Calculated properties

HgRh$_2$Se$_4$ [No. 227], N substitutional on Se (NSe) | r2SCAN with HSE06 band edges | unpaired electrons (charge +1) 0.00 | unpaired electrons (charge 0) 1 | unpaired electrons (charge -1) 0.00
Al$_5$As$_3$S$_3$ [No. 25], As on the S site (AsS), Wyckoff site 2h, x = 0.5, y = 0.34, z = 0.27 | r2SCAN with HSE06 band edges | unpaired electrons (charge 0) 1 | unpaired electrons (charge -1) 0.00
GaAl3P4 [P-43m], Ce on Ga's site | r2SCAN with HSE06 band edges | unpaired electrons (charge +1) 0.00 | unpaired electrons (charge 0) 1
GeN$_6$Sr$_7$ [No. 60], Cr substitutional on Ge (CrGe) | r2SCAN with HSE06 band edges (remark: further charges may be stable) | unpaired electrons (charge +2) 0.00 | unpaired electrons (charge +1) 1
Cs$_2$Ni$_3$S$_4$ [No. 194], interstitial Li (Li$_{\mathrm{i}}$) | r2SCAN+rVV10 with HSE06 band edges (remark: further charges may be stable) | unpaired electrons (charge +1) 0.00 | unpaired electrons (charge 0) 1
Na2Cu2ZrS4 [C2/m], Zr vacancy | r2SCAN with HSE06 band edges | unpaired electrons (charge -3) 1
LiScO$_2$ (lithium scandate) [No. 141], vacancy on the O sublattice (VO) | r2SCAN with HSE06 band edges (remark: further charges may be stable) | unpaired electrons (charge +2) 0.00 | unpaired electrons (charge +1) 1 | unpaired electrons (charge 0) 0.00
SnGe3O8 [Immm], O vacancy, site 4j at 0.5 0 0.31 | r2SCAN with HSE06 band edges | unpaired electrons (charge +2) 0.00 | unpaired electrons (charge +1) 1 | unpaired electrons (charge 0) 0.00